| Crystal | Case | Method | Remark | Distance between the tungsten solute and its closest rhodium neighbor [Å] | Bader charge of the W solute [e] | W solute Voronoi volume [Å3] |
|---|---|---|---|---|---|---|
| W at the Rh(111)/α-Al$_2$O$_3$(0001) coincidence interface with Al-terminated α-Al$_2$O$_3$ | preferred site, area per solute 0.75 nm², surface cell ratio 3:1, relative rotation 30°, residual Al$_2$O$_3$ strain -2.2% / -2.2% | DFT (r2SCAN) | an idealized interface, with no sites tried inside the Al2O3; the host has moments that may be an artifact | 2.62 | 1.22 | 13.3 |